First-principles data

adlayer of dmbd on Al-terminated RuAl(100), 1.61 nm² cell, dmbd: 2,3-dimethylbutadiene by rev-vdW-DF2 → work function (2.5 per nm²) 3.56 eV, mean Bader charge per adsorbate (2.5 per nm²) -1.50 e
atomic N adlayer on Al/Ni-terminated NiAl(110), 0.94 nm² cell by rev-vdW-DF2 → work function (1.1 per nm²) 4.80 eV, mean Bader charge per adsorbate (1.1 per nm²) -1.93 e
initially unpassivated molybdenum (110) surface with fluorine adsorbed to an areal density of 4.8 atoms/nm², 0.84 nm² cell by RPBE//r2SCAN+rVV10 (remark: r2SCAN+rVV10 missed its lab check on level shifts) → work function 4.47 eV, change in work function from the unmodified surface 0.09 eV
fully strained (unrelaxed in-plane) epitaxial Pd layer on Cu(111), 3 monolayers by r2SCAN+rVV10 → work function 5.45 eV, shortest distance from the first layer to substrate Cu 2.64 Å, Bader charge per atom of the first layer -0.10 e, magnitude of the top layer's Hirshfeld spin moment per atom 0.00 μB, top layer's d-band centre relative to the Fermi level -2.39 eV
Pt (Fm-3m), free-standing 1.76 nm thick (100) film, 9 atomic layers by r2SCAN on rescaled PBEsol geometries (remark: this method missed its lab check on elements' work functions) → work function 5.73 eV
cubic Cu (Fm-3m), freestanding 0.45-nm-diameter nanowire oriented along the [100] direction, 5 atoms per repeat by r²SCAN (remark: this method missed its lab check on elements' work functions) → work function 4.26 eV
adlayer of Cp on Si-terminated HfSi(210) (axes b < c < a), 1.07 nm² cell by rev-vdW-DF2 → work function (3.7 per nm²) 3.92 eV, mean Bader charge per adsorbate (3.7 per nm²) -0.58 e
orthorhombic NiSi (Pnma), free-standing (100) nanofilm (thickness 0.77 nm), 12 atomic layers, both faces Si-terminated and cut 0.87 Å above the next Ni layer, with 5.4 N atoms/nm² adsorbed in an ordered layer on the top face by RPBE on rescaled r2SCAN geometries (remark: this method missed its lab check on elements' work functions; partly reconstructed from the ideal cut) → work function (mean of the top and bottom faces) 4.81 eV
layer of adsorbed OH on Mo/Si-terminated tetragonal MoSi2(110), 1.25 nm² cell by rev-vdW-DF2 (remark: at best metastable in rev-vdW-DF2) → work function (8.0 per nm²) 4.75 eV, mean Bader charge per adsorbate (8.0 per nm²) -0.72 e, work function (11.2 per nm²) 4.82 eV, mean Bader charge per adsorbate (11.2 per nm²) -0.72 e, work function (12.8 per nm²) 5.15 eV, mean Bader charge per adsorbate (12.8 per nm²) -0.71 e
(110) facet of RhAl, Al/Rh-terminated, with adsorbed PF3, 1.01 nm² cell by rev-vdW-DF2 → work function (4.0 per nm²) 5.25 eV, mean Bader charge per adsorbate (4.0 per nm²) 0.00 e, work function (4.9 per nm²) 5.24 eV, mean Bader charge per adsorbate (4.9 per nm²) -0.02 e, work function (5.9 per nm²) 5.18 eV, mean Bader charge per adsorbate (5.9 per nm²) -0.05 e
initially unpassivated nickel (100) surface with sulfur adsorbed to an areal density of 16.7 atoms/nm², 0.96 nm² cell by RPBE//r2SCAN+rVV10 (remark: a rebuilt layer, which a real surface needn't reach; its electronic state is in doubt; r2SCAN+rVV10 missed its lab check on level shifts) → work function 5.00 eV, change in work function from the unmodified surface 0.22 eV
one Pt atom on free-standing pristine monolayer 1T-TiS2, where it lands, in a periodic sheet of 48 atoms by r2SCAN+rVV10 → work function (on the atom's side) 5.70 eV
initially bare TiN(100), after replacing 11.2 N per nm² by 2 O each, 0.71 nm² cell by r2SCAN+rVV10 (remark: a rebuilt layer, which a real surface needn't reach) → work function 3.69 eV, change in work function from the unmodified surface 0.88 eV
HCOO adlayer on the Rh(211) surface, 1.07 nm² cell by rev-vdW-DF2 → work function (11.2 per nm²) 7.23 eV, mean Bader charge per adsorbate (11.2 per nm²) -0.45 e
adlayer of RuCp on Ru/Si-terminated CsCl-type RuSi(110), 1.7 nm² cell by rev-vdW-DF2 → work function (0.6 per nm²) 4.57 eV, mean Bader charge per adsorbate (0.6 per nm²) -0.15 e, work function (1.2 per nm²) 4.24 eV, mean Bader charge per adsorbate (1.2 per nm²) -0.18 e, work function (1.8 per nm²) 4.06 eV, mean Bader charge per adsorbate (1.8 per nm²) -0.22 e
cubic W (Im-3m), freestanding 0.47-nm-diameter nanowire oriented along the [111] direction, 3 atoms per repeat by PBEsol on rescaled r2SCAN geometries (remark: this method missed its lab check on elements' work functions) → work function 4.36 eV